Calculated properties

Formula	Symmetry	System	Theory	Remark	Result
monoclinic ZrO2	P21/c	(Sc_Zr + Al_Zr) complex, charge -1, spin 1/2, about C1 symmetry, nucleus: O with 1 Al at 2.05 Å, 1 Zr at 2.31 Å and 1 Sc at 2.37 Å, with the most spin	PBEsol on HSE06 geometries	this charge is never the stable one	isotropic ¹⁷O hyperfine constant A_iso -26.1 MHz; A_dip(¹⁷O) (A∥ = A_iso + 2A_dip) -98.6 MHz; ¹⁷O quadrupole coupling constant -10.5 MHz; Voronoi spin population of the atom 0.688 electrons
ZrHfO4	Pc	(O_i + Ta_Hf) complex, polar orthorhombic phase, Hf and Zr in alternate (001) planes, charge -2, spin 1/2, about C1 symmetry, nucleus: O with 2 Zr at 2.07 to 2.17 Å, 1 Hf at 2.08 Å and 1 Ta at 2.65 Å, 2.65 Å from the atom with the most spin	HSE06	-	isotropic ¹⁷O hyperfine constant A_iso -3.98 MHz; A_dip(¹⁷O) (A∥ = A_iso + 2A_dip) -0.50 MHz; ¹⁷O quadrupole coupling constant -1.23 MHz; electric field gradient asymmetry parameter 0.54; Voronoi spin population of the atom 0.008 electrons
monoclinic Ga2O3	-	Fe_Ga defect, charge -1, spin 2, on the Ga site with 6 O at a mean 2.00 Å, about Cs symmetry, nucleus: O with 3 Ga at 1.84 to 2.04 Å and 1 Fe at 2.10 Å, 2.1 Å from the atom with the most spin, mean of 3 alike	DD-PBE0 on HSE06 geometries	-	isotropic ¹⁷O hyperfine constant A_iso -9.25 MHz; A_dip(¹⁷O) (A∥ = A_iso + 2A_dip) -1.77 MHz; Voronoi spin population of the atom 0.037 electrons
m-HfO2	-	(Cu_i + Y_Hf) complex, charge -1, spin 1/2, about C1 symmetry, nucleus: O with 4 Hf at 2.10 to 2.32 Å, 2.88 Å from the atom with the most spin	DD-PBE0 on HSE06 geometries	this charge is never the stable one	isotropic ¹⁷O hyperfine constant A_iso -15.3 MHz; A_dip(¹⁷O) (A∥ = A_iso + 2A_dip) -7.57 MHz; ¹⁷O quadrupole coupling constant -0.52 MHz; Voronoi spin population of the atom 0.068 electrons
cubic Y2O3	Ia-3	(F_O + F_O) complex, charge -1, spin 1/2, about C1 symmetry, nucleus: O with 4 Y at 2.22 to 2.29 Å, 4.06 Å from the atom with the most spin	r2SCAN on HSE06 geometries	in a test radical the isotropic part was over 25% off the all-electron value	isotropic ¹⁷O hyperfine constant A_iso -14.5 MHz; A_dip(¹⁷O) (A∥ = A_iso + 2A_dip) -3.52 MHz
alpha-Al2O3	-	Co_Al defect, charge +1, spin 1/2, about C3 symmetry, nucleus: O with 1 Co at 1.86 Å and 3 Al at 1.88 to 2.04 Å, 1.86 Å from the atom with the most spin, mean of 3 alike	r2SCAN on HSE06 geometries	in a test radical the isotropic part was over 25% off the all-electron value	isotropic ¹⁷O hyperfine constant A_iso -6.60 MHz; A_dip(¹⁷O) (A∥ = A_iso + 2A_dip) -10.7 MHz
HfSiO4	I41/amd	N on O's site next to Ti on Hf's site, charge 0, spin 1/2, about Cs symmetry, nucleus: O with 1 Si at 1.62 Å and 2 Hf at 2.11 to 2.26 Å, 2.84 Å from the atom with the most spin, mean of 2 alike	HSE06	-	isotropic ¹⁷O hyperfine constant A_iso -1.83 MHz; A_dip(¹⁷O) (A∥ = A_iso + 2A_dip) -2.41 MHz; Voronoi spin population of the atom 0.012 electrons; p-projected spin magnetization within the atom's PAW sphere 0.010 electrons
wurtzite ZnO	P63mc	N on O's site next to interstitial Li, charge +1, spin 1/2, about Cs symmetry, nucleus: O with 4 Zn at 1.94 to 2.01 Å, 3.24 Å from the atom with the most spin, mean of 2 alike	r2SCAN on HSE06 geometries	in a test radical the isotropic part was over 25% off the all-electron value	isotropic ¹⁷O hyperfine constant A_iso -5.59 MHz; A_dip(¹⁷O) (A∥ = A_iso + 2A_dip) -6.62 MHz
MgO	-	Ag_Mg defect, charge 0, spin 1/2, about D4h symmetry, nucleus: O with 5 Mg at 2.09 to 2.13 Å and 1 Ag at 2.14 Å, 2.14 Å from the atom with the most spin, mean of 2 alike	DD-PBE0 on HSE06 geometries	-	isotropic ¹⁷O hyperfine constant A_iso -58.5 MHz; A_dip(¹⁷O) (A∥ = A_iso + 2A_dip) -25.9 MHz; ¹⁷O quadrupole coupling constant -3.87 MHz; Voronoi spin population of the atom 0.148 electrons
rutile GeO2	P42/mnm	Fe on Ge's site, charge +1, spin 3/2, about D2h symmetry, nucleus: O with 1 Fe at 1.84 Å and 2 Ge at 1.90 to 1.97 Å, 1.84 Å from the atom with the most spin, mean of 4 alike	DD-PBE0 on HSE06 geometries	-	isotropic ¹⁷O hyperfine constant A_iso -5.55 MHz; A_dip(¹⁷O) (A∥ = A_iso + 2A_dip) -6.11 MHz; ¹⁷O quadrupole coupling constant 7.78 MHz; Voronoi spin population of the atom 0.037 electrons
hexagonal La2O3	P-3m1	Y on La's site next to Y on La's site, charge +1, spin 1/2, about Cs symmetry, nucleus: O with 2 Y at 2.28 Å, 1 O at 2.36 Å and 2 La at 2.50 to 2.74 Å, 2.36 Å from the atom with the most spin	PBEsol on HSE06 geometries	-	isotropic ¹⁷O hyperfine constant A_iso -36.3 MHz; A_dip(¹⁷O) (A∥ = A_iso + 2A_dip) -56.1 MHz; ¹⁷O quadrupole coupling constant -6.36 MHz; Voronoi spin population of the atom 0.376 electrons
rutile SnO2	P42/mnm	Mn on Sn's site, charge +1, spin 2, about C2v symmetry, nucleus: O with 1 Mn at 1.85 Å and 2 Sn at 2.11 Å, 1.85 Å from the atom with the most spin	PBEsol on HSE06 geometries	-	isotropic ¹⁷O hyperfine constant A_iso 0.56 MHz; A_dip(¹⁷O) (A∥ = A_iso + 2A_dip) 2.86 MHz; ¹⁷O quadrupole coupling constant 5.95 MHz; Voronoi spin population of the atom 0.079 electrons
ZrSiO4	I41/amd	(V_O + V_O) complex, charge +1, spin 1/2, about C2v symmetry, nucleus: O with 1 Si at 1.65 Å and 2 Zr at 2.12 to 2.25 Å, 3.85 Å from the atom with the most spin, mean of 2 alike	PBEsol on HSE06 geometries	-	isotropic ¹⁷O hyperfine constant A_iso 0.49 MHz; A_dip(¹⁷O) (A∥ = A_iso + 2A_dip) -1.29 MHz; Voronoi spin population of the atom 0.032 electrons
anatase (TiO2)	-	(N_O + N_O) complex, charge -1, spin 1/2, about C1 symmetry, nucleus: O with 3 Ti at 1.89 to 2.02 Å, 2.8 Å from the atom with the most spin	r2SCAN on HSE06 geometries	this charge is never the stable one; in a test radical the isotropic part was over 25% off the all-electron value	isotropic ¹⁷O hyperfine constant A_iso -9.83 MHz; A_dip(¹⁷O) (A∥ = A_iso + 2A_dip) -3.78 MHz